Calculated properties

Calculations on the (001) surface of Ba2SrIn2O6 (barium strontium indium oxide) (C2/m, #12) with r2SCAN yield a surface energy per unit area of 0.73 J m⁻².

With r²SCAN+U, we obtain for the (001) surface of Cu2MgO4 (I41/amd) a surface energy per unit area of 0.80 J m⁻².

Calculations on KBa7Bi4Sc4O24 (P-43m, #215) with r2SCAN yield a magnetization M of 0.00 μB per atom.

With r2SCAN, we obtain for the Ni-Pd-Au compound Ni3PdAu2 (C2/m, #12) a shear modulus of 43 GPa and an elastic modulus (E) of 119 GPa.

With an optimally tuned hybrid (PBE-based), we obtain for Na8SrZnW2N8 (C2, #5) a tuned short-range Hartree–Fock exchange fraction of 18.2 % and a spread of the Wannier function used for tuning of 4.26 Å².

With r2SCAN, we obtain for Ta2Te3O14 (P2_1/c, #14) a V/N of 11.7 Å³ per atom.

With r2SCAN, we obtain for RbInTe2 (rubidium indium telluride) (I4/mcm, #140) an E_form of -0.91 eV/atom.

With r²SCAN+rVV10, we obtain for SiS2F12 (R-3) an E_form of -2.34 eV/atom.

With r²SCAN+U, we obtain for MgFe5V6O24 (magnesium iron vanadium oxide) (P1, #1) a bulk modulus B of 89 GPa.

Calculations on a neutral missing oxygen atom (v(O)) in IGZO (R3m, #160) (O-rich) with r2SCAN yield a defect formation energy of 4.51 eV.

Calculations on LiHgBO3 (P3, #143) with r2SCAN yield a theoretical density of 6.49 g/cc and a cohesive energy of the solid of 4.58 eV/atom.

Calculations on CaWO4 (I41/a) with HSE06 yield a theoretical bandgap energy of 5.83 eV.